DFT results

Q: What does r2SCAN+rVV10 give for Mg2RhBi5 [Cmcm]?
A: The ħω_p is 3.30 eV, the root mean square (RMS) electron velocity on the Fermi surface is 5.28 ×10⁵ m/s, the electrical resistivity times electron MFP is 25.3 ×10⁻¹⁶ Ω m², the lowest Drude plasma frequency is 2.74 eV, the plasma frequency along the direction where it is highest is 3.69 eV and the ρλ along the most favorable axis is 20.7 ×10⁻¹⁶ Ω m².

Q: What does DFT-r2SCAN give for MnCrNbTe4 [Cm]?
A: The ħω_p is 0.74 eV, the root mean square (RMS) electron velocity on the Fermi surface is 1.55 ×10⁵ m/s, the electrical resistivity times electron MFP is 157 ×10⁻¹⁶ Ω m², the lowest Drude plasma frequency is 0.48 eV, the plasma frequency along the direction where it is highest is 0.99 eV and the ρλ along the most favorable axis is 94.9 ×10⁻¹⁶ Ω m².

Task: estimate the DFT-r2SCAN result for Co2PdPt8 [C2/m].
Answer: ħω_p 4.11 eV, root mean square (RMS) electron velocity on the Fermi surface 3.19 ×10⁵ m/s, electrical resistivity times electron MFP 11.0 ×10⁻¹⁶ Ω m², lowest Drude plasma frequency 3.74 eV, plasma frequency along the direction where it is highest 4.29 eV and ρλ along the most favorable axis 9.67 ×10⁻¹⁶ Ω m²

Q: What does DFT-r2SCAN give for Y3Fe7Co2 [R-3m]?
A: The ħω_p is 3.04 eV, the root mean square (RMS) electron velocity on the Fermi surface is 3.13 ×10⁵ m/s, the electrical resistivity times electron MFP is 19.3 ×10⁻¹⁶ Ω m², the lowest Drude plasma frequency is 2.29 eV, the plasma frequency along the direction where it is highest is 3.35 eV and the ρλ along the most favorable axis is 15.8 ×10⁻¹⁶ Ω m².

Task: estimate the DFT-r2SCAN result for BiMgTiO5 [P2_1/c].
Answer: ħω_p 0.85 eV, root mean square (RMS) electron velocity on the Fermi surface 1.59 ×10⁵ m/s, electrical resistivity times electron MFP 120 ×10⁻¹⁶ Ω m², lowest Drude plasma frequency 0.35 eV, plasma frequency along the direction where it is highest 1.12 eV and ρλ along the most favorable axis 73.3 ×10⁻¹⁶ Ω m²

Task: estimate the DFT-r2SCAN result for LaAg4ZnAl2 [R-3m].
Answer: ħω_p 5.12 eV, root mean square (RMS) electron velocity on the Fermi surface 6.75 ×10⁵ m/s, electrical resistivity times electron MFP 14.0 ×10⁻¹⁶ Ω m², lowest Drude plasma frequency 3.52 eV, plasma frequency along the direction where it is highest 5.76 eV and ρλ along the most favorable axis 11.5 ×10⁻¹⁶ Ω m²

Q: What does DFT-r2SCAN give for Zr9Pd11 [I4/m]?
A: The ħω_p is 2.33 eV, the root mean square (RMS) electron velocity on the Fermi surface is 2.32 ×10⁵ m/s, the electrical resistivity times electron MFP is 22.3 ×10⁻¹⁶ Ω m², the lowest Drude plasma frequency is 2.28 eV, the plasma frequency along the direction where it is highest is 2.36 eV and the ρλ along the most favorable axis is 21.9 ×10⁻¹⁶ Ω m².

Q: What does DFT-r2SCAN give for Ag4Al [P2_13]?
A: The ħω_p is 3.55 eV, the root mean square (RMS) electron velocity on the Fermi surface is 5.41 ×10⁵ m/s and the electrical resistivity times electron MFP is 23.8 ×10⁻¹⁶ Ω m².

Task: estimate the DFT-r2SCAN result for YHf2Zr3N6 [C2/m].
Answer: ħω_p 6.34 eV, root mean square (RMS) electron velocity on the Fermi surface 8.10 ×10⁵ m/s, electrical resistivity times electron MFP 10.7 ×10⁻¹⁶ Ω m², lowest Drude plasma frequency 5.46 eV, plasma frequency along the direction where it is highest 6.89 eV and ρλ along the most favorable axis 9.50 ×10⁻¹⁶ Ω m²

Task: estimate the DFT-r2SCAN result for LiGe [I4_1/amd].
Answer: ħω_p 4.86 eV, root mean square (RMS) electron velocity on the Fermi surface 8.39 ×10⁵ m/s, electrical resistivity times electron MFP 18.4 ×10⁻¹⁶ Ω m², lowest Drude plasma frequency 4.54 eV, plasma frequency along the direction where it is highest 5.01 eV and ρλ along the most favorable axis 17.3 ×10⁻¹⁶ Ω m²

Task: estimate the DFT-r2SCAN result for Mn3Ga4 [C2/m].
Answer: ħω_p 3.15 eV, root mean square (RMS) electron velocity on the Fermi surface 3.81 ×10⁵ m/s, electrical resistivity times electron MFP 20.4 ×10⁻¹⁶ Ω m², lowest Drude plasma frequency 2.22 eV, plasma frequency along the direction where it is highest 3.57 eV and ρλ along the most favorable axis 16.1 ×10⁻¹⁶ Ω m²

Task: estimate the DFT-r2SCAN result for Cu15Al4Ge [P4/mmm].
Answer: ħω_p 7.49 eV, root mean square (RMS) electron velocity on the Fermi surface 9.66 ×10⁵ m/s, electrical resistivity times electron MFP 8.77 ×10⁻¹⁶ Ω m², lowest Drude plasma frequency 6.90 eV, plasma frequency along the direction where it is highest 7.76 eV and ρλ along the most favorable axis 8.22 ×10⁻¹⁶ Ω m²